DFT results

crystal; symmetry; system; method; remark; result
Ag2BeSiSe4; I-4; -; r²SCAN; signs depend on the cell's orientation; "piezoelectric stress coefficient (e14) 0.32 C/m²; piezoelectric stress coefficient (e15) -0.01 C/m²; piezoelectric stress coefficient (e31) 0.01 C/m²; piezoelectric stress coefficient (e36) -0.01 C/m²"
BeGeSb2; I-42d; holes; r2SCAN + spin-orbit coupling; The undoped crystal's own electrons and holes change the coefficient by 10 μV/K or more up to 10¹⁹ per cm³ at 300 K, up to 10¹⁹ at 600 K and up to 10²⁰ at 900 K, and the second set's often at heavier doping and lower temperature too. Those values hang on the gap, and on giving electrons and holes the same relaxation time. r2SCAN usually makes a gap too narrow. HSE06 gives these bands a gap of 0.36 eV; "highest power factor over relaxation time (with a coefficient of at least 100 microvolt per K, 600 K) 15 ×10¹⁰ W/(m K² s); highest power factor over relaxation time (with a coefficient of at least 100 microvolt per K, 900 K) 33 ×10¹⁰ W/(m K² s)"
YPaS4; C2/m; at 600 K; r2SCAN+rVV10; -; "lattice thermal conductivity within one 100 nm grain (a) 1.3 W/(m K); lattice thermal conductivity within one 100 nm grain (b) 4.0 W/(m K); lattice thermal conductivity within one 100 nm grain (c) 2.9 W/(m K)"
RbTmO2; R-3m; -; r²SCAN; -; "rms displacement along one axis at 298 K (Rb) 0.101 Å; rms displacement along one axis at 298 K (Tm) 0.064 Å; rms displacement along one axis at 298 K (O) 0.078 Å"